Simulation summary

compound	symmetry	case	functional	result
Ti2VSi2	P4/mbm	-	DFT (r2SCAN)	density of states within about 0.2 eV of the Fermi level 0.492 states/eV per atom
WMoGa	I4mm	on the lattice of TaMoGa	DFT (LDA)	density of states within about 0.2 eV of the Fermi level 0.836 states/eV per atom; mean Fermi velocity 3.498 10⁵ m/s